Calculated properties

Task: estimate the r²SCAN+SOC result for Te on the Se site (site 2 of 2) in Ti₃S₄Se₂ (P3m1, No. 156) (1 out of 8) (remark: doubtful: it includes the strain energy of another functional's geometry).
Answer: substitution energy E_sub 0.70 eV

Q: What does HSE06 give for Sn substituting for Al (12-fold site) in Co5Al6 (C2/m) (1 in 18)?
A: The substitution energy E_sub is 1.23 eV.

Task: estimate the r2SCAN result for Mg substituting for In in InAl3PAs3 (Pmm2) (1 in 4).
Answer: substitution energy E_sub 0.19 eV

Task: estimate the PBEsol result for Al substituting for Ti (site 1 of 2) in Ti2VMoC4 (R3m) (1 in 8) (remark: doubtful: the cells may differ in a second way, such as a distortion that only some of them made, so their differences needn't come from the stated change).
Answer: substitution energy E_sub 2.83 eV